Calculated properties

1. ordered ScHf0.5Zr0.5 [R3m, no. 160]: DFT-r2SCAN occupation n_3d per Sc atom 1.8, occupied Sc 3d band centre relative to E_F -1.01 eV, occupation n_5d per Hf atom 3.1, occupied Hf 5d band centre relative to E_F -1.22 eV, occupation n_4d per Zr atom 3.2, occupied Zr 4d band centre relative to E_F -1.18 eV
2. K5AgO2Te [P4/mmm, no. 123]: r2SCAN+rVV10 theoretical smallest valence-to-conduction band separation at the same k-point 1.73 eV, theoretical SOC-corrected band gap 1.57 eV
3. Ti2CoAl [I4/mmm]: DFT-r2SCAN mean atoms-in-molecules (AIM) charge on Ti 0.71 e, mean atoms-in-molecules (AIM) charge on Co -1.76 e, mean atoms-in-molecules (AIM) charge on Al 0.34 e
4. Cs4LaCe3S8 [R-3m, no. 166]: r2SCAN+rVV10 shifted to the HSE06 gap lowest photon energy with direct absorption coefficient α_dir ≥ 1 μm⁻¹ 2.97 eV, theoretical onset energy in excess of the band gap E_g 0.11 eV, lowest photon energy with direct absorption coefficient α_dir ≥ 10 μm⁻¹ 5.24 eV, α_dir(589 nm) 0.00 per μm, ideal PCE at 0.5 μm absorber thickness (direct transitions only) 4.3 %
5. D022-MgAl3: DFT-r2SCAN (remark: metallic, and in good metals electrons carry most of the heat) ratio of bulk modulus to shear modulus 1.84, longitudinal elastic wave velocity (v_l) 7.13 km/s, transverse elastic wave velocity v_t 4.00 km/s, v_m 4.45 km/s, θ_D 512 K, minimum lattice thermal conductivity κ_min 1.3 W/(m·K)
6. Y6CAs2 [P21/c]: DFT-r2SCAN V/N 24.9 A^3/atom
7. C4H8Cl2CuN2O4 [C2/c, no. 15]: r2SCAN+rVV10 ratio of bulk modulus to shear modulus 2.07, longitudinal elastic wave velocity (v_l) 4.27 km/s, transverse elastic wave velocity v_t 2.31 km/s, v_m 2.58 km/s, θ_D 353 K, minimum lattice thermal conductivity κ_min 1.0 W/(m·K)
8. MnCo3P4 [Pm, no. 6]: DFT-HSE06 theoretical energy band gap 0.00 eV
9. Tl3AsPo3 [R3m, no. 160]: r2SCAN+rVV10 electric field gradient V_zz at Po 115 ×10²¹ V/m², quadrupole asymmetry parameter for polonium 0.01
10. ZrCu8In3 [P3m1, no. 156]: DFT-r2SCAN g(E_F) 0.32 per eV per atom
11. BaMnO3 (barium manganese trioxide) [P-6m2, no. 187]: DFT-HSE06 max. abs. magnetic moment per Mn atom (within atomic spheres) 2.62 μ_B [experiment: BaMnO3 (hexagonal, P63/mmc): ordered moment = 3 μB (for Mn, 1.8 K)]
12. La8CoRh2Au [P2/m, no. 10]: DFT-r2SCAN V/N 31.7 A^3/atom